alpha-SnS (Pnma)
functional: rev-vdW-DF2
remark: doubtful
CBM effective mass: 0.18 m_e
measured: electron mass = 0.45 m_e (orthorhombic, density-of-states)

AlGa3Mg2Te8 (C2)
functional: LDA
CBM effective mass: 0.17 m_e

Pb7S2Se2Te3 (P-1)
functional: r2SCAN
remark: doubtful
CBM effective mass: 0.17 m_e

GeSeSnTe (R3m)
functional: LDA
remark: doubtful: the gap is so narrow that the bands may be inverted
CBM effective mass: 0.13 m_e

Cs2S4Sn2Sr (C2/m)
functional: r2SCAN
CBM effective mass: 0.45 m_e

Br3ClLi8O2 (Amm2)
functional: r2SCAN
CBM effective mass: 0.48 m_e

Sn3PbO8 (Pm)
functional: MS0
CBM effective mass: 0.16 m_e

Ca2MgAsBi (Cmc21)
functional: PBEsol
CBM effective mass: 0.29 m_e

Br6GeMn2 (C2/m)
functional: HSE06
remark: doubtful: differences from other cells or methods may come from unequal k-meshes, smearings or other settings
CBM effective mass: 0.60 m_e

BaIn4O8Sr (Pm)
functional: r2SCAN
CBM effective mass: 0.32 m_e

GaIn3SSe3 (Pm), 2D slab, 1L
functional: r2SCAN+D4
CBM effective mass: 0.20 m_e

Al4As4GaSb (C2)
functional: r2SCAN
CBM effective mass: 0.19 m_e